DFT results

dissociation step *CH$_{3}$NH$_{2}$ → *CH$_{3}$ + *NH$_{2}$ on the (10$\bar{1}$1) facet of Ru by RPBE//rev-vdW-DF2 -> forward activation barrier from the adsorbed reactant 1.83 eV, saddle-point energy with respect to the gaseous reactant 1.09 eV
HI* → H* + I* on Si-terminated Mo$_{3}$Si(110) by optB88-vdW//rev-vdW-DF2 (remark: the same calculation in rev-vdW-DF2 missed its lab check) -> forward activation barrier from the adsorbed reactant 0.11 eV, saddle-point energy with respect to the gaseous reactant -0.44 eV
conversion of the ring species cyclo[C(CH$_{3}$)CH$_{2}$CH$_{2}$CH$_{2}$CH$_{2}$]* to cyclo[C(CH$_{3}$)CH$_{2}$CH$_{2}$CH$_{2}$CH]* with release of H* onto Rh(111) by optB88-vdW//rev-vdW-DF2 (remark: the same calculation in rev-vdW-DF2 missed its lab check) -> forward activation barrier from the adsorbed reactant 0.25 eV
splitting of Al(CH$_{3}$)$_{3}$Cl* into Al(CH$_{3}$)$_{2}$Cl* + CH$_{3}$* on the mixed aluminum/scandium-terminated Al$_{3}$Sc(111) surface by RPBE//rev-vdW-DF2 (remark: an adsorbate has partly split) -> forward activation barrier from the adsorbed reactant 0.58 eV
Ta(NH$_{2}$)Cl$_{2}$* decomposition to TaCl$_{2}$* and NH$_{2}$* over the N-terminated (10$\bar{1}$1) facet of epsilon-TaN by optB88-vdW//rev-vdW-DF2 (remark: the same calculation in rev-vdW-DF2 missed its lab check) -> forward activation barrier from the adsorbed reactant 0.67 eV
dissociation AlH(Me-amd)* → AlH* + Me-amd* on the Ni(111) surface, Me-amd: N,N'-dimethylacetamidinate by RPBE//rev-vdW-DF2 -> forward activation barrier from the adsorbed reactant 0.11 eV
the reaction cyclo[CCCHCHCH]* → CHCHCHCC* on Al-terminated RuAl(100) by optB88-vdW//rev-vdW-DF2 (remark: the same calculation in rev-vdW-DF2 missed its lab check) -> forward activation barrier from the adsorbed reactant 1.77 eV
the reaction Al(Me-amd)(CH3)2* → Al(CH3)2* + Me-amd* on Al/Ni-terminated NiAl(110), Me-amd: N,N'-dimethylacetamidinate by r2SCAN+rVV10//rev-vdW-DF2 (remark: the same calculation in rev-vdW-DF2 missed its lab check) -> forward activation barrier from the adsorbed reactant 0.29 eV, saddle-point energy with respect to the gaseous reactant -1.25 eV